First-principles data

With DFT (r2SCAN), we obtain for lanthanum scandate [P3m1, No. 156] a mh* (harmonic average over directions) of 2.027 mₑ.

Calculations on ordered Hf0.75Zr0.25Se2 [P-4m2, No. 115] with DFT-PBE (remark: doubtful: the gap is so narrow that the bands may be inverted) yield a mh* (harmonic average over directions) of 0.268 mₑ.

Calculations on MgGeO2 [P3m1, No. 156] with DFT (r2SCAN) (remark: doubtful) yield a mh* (harmonic average over directions) of 4.133 mₑ.

Calculations on ordered Zn0.5Cd0.5In2Se4 [C2, No. 5] (uniaxially strained by -0.5% along [001]) with DFT-PBEsol yield a mh* (harmonic average over directions) of 0.218 mₑ, an E(ε) − E(0) of 0.122 meV/atom and a uniaxial stress (+ tensile, − compressive) of -0.238 GPa.

With RPBE, we obtain for ordered PbHf0.5Zr0.5O3 [R3m, No. 160] (at a pressure of 3 GPa) a mh* (harmonic average over directions) of 0.847 mₑ.

With mBJ, we obtain for SnGe2O6 [C222] (remark: doubtful) a mh* (harmonic average over directions) of 5.491 mₑ.

Calculations on ordered Ga0.5Al0.5P [P-4m2, No. 115] with LDA (VWN) yield a mh* (harmonic average over directions) of 0.253 mₑ.

Calculations on ordered Y3Sc0.5In0.5N4 [P2/m, No. 10] ((001) biaxial strain, ε = +1%) with PBE+rVV10L yield a mh* (harmonic average over directions) of 0.430 mₑ.

With DFT (LDA), we obtain for InSc2N3 [Cmcm] a mh* (harmonic average over directions) of 0.428 mₑ.

Calculations on ZrHf2O6 [C222, No. 21] with DFT-PBE (remark: doubtful) yield a mh* (harmonic average over directions) of 2.142 mₑ.

With DFT (LDA), we obtain for ordered MoS0.5Se1.5 [P3m1, No. 156] (uniaxially strained by +1.2% along [0001]) a mh* (harmonic average over directions) of 1.203 mₑ.

With DFT-PBE, we obtain for ordered Ba0.5Sr0.5ZrO3 [Pmm2, No. 25] (remark: doubtful) a mh* (harmonic average over directions) of 1.254 mₑ.

With DFT-PBE, we obtain for wurtzite-derived zinc silicon nitride (uniaxially strained by +0.5% along [100]) a mh* (harmonic average over directions) of 1.175 mₑ, an E(ε) − E(0) of 0.178 meV/atom and a uniaxial stress (+ tensile, − compressive) of 1.508 GPa.

With DFT-PBEsol, we obtain for YSc2GaN4 [P2/m, No. 10] a mh* (harmonic average over directions) of 0.318 mₑ, a GH of 118.2 GPa, an aggregate Young's modulus Y (VRH) of 294.0 GPa, a νH of 0.244 and a longitudinal sound velocity vl (polycrystalline) of 8.026 km s⁻¹.

With rSCAN, we obtain for HfSi3O8 [C2/m, No. 12] a mh* (harmonic average over directions) of 1.512 mₑ.

With LAK, we obtain for ordered Ge0.625Si0.375 [R3m, No. 160] a mh* (harmonic average over directions) of 0.139 mₑ.

With DFT-PBEsol, we obtain for Al4SnO8 [C2/m, No. 12] ((001) biaxial strain, ε = +1.5%) a mh* (harmonic average over directions) of 4.442 mₑ, an E(ε) − E(0) of 5.212 meV/atom and a mean in-plane normal stress in the tension-positive convention of 5.197 GPa.

With DFT-PBEsol, we obtain for Al3P2As [C222_1, No. 20] a mh* (harmonic average over directions) of 0.307 mₑ and an E − E(I-4m2 ordering) of -1.804 meV/atom.

With r2SCAN+D3(BJ), we obtain for ordered Hf0.5Zr0.25Ti0.25O2 [C222, No. 21] ((001) biaxial strain, ε = +3.6%) (remark: doubtful) a mh* (harmonic average over directions) of 2.001 mₑ.

Calculations on ordered MgSn0.5Ge0.5O2 [Cm, No. 8] with DFT (LDA) (remark: doubtful) yield a mh* (harmonic average over directions) of 0.658 mₑ.

With DFT-PBE, we obtain for CaAl2ZrO6 [R32] (on the lattice of CaAl2TiO6) (remark: doubtful) a mh* (harmonic average over directions) of 1.864 mₑ.

Calculations on Zn2Cd3Sn3O8 [C2] with DFT (LDA) yield a mh* (harmonic average over directions) of 0.853 mₑ.

With RPBE, we obtain for HfZr2O6 [Immm, No. 71] (at a pressure of 16 GPa) (remark: doubtful) a mh* (harmonic average over directions) of 0.704 mₑ.

Calculations on Pb3ZrTi2O9 [Pm, No. 6] ((001) biaxial strain, ε∥ = +3.6%, ε⊥ = 0) with DFT-PBEsol (remark: doubtful) yield a mh* (harmonic average over directions) of 0.648 mₑ.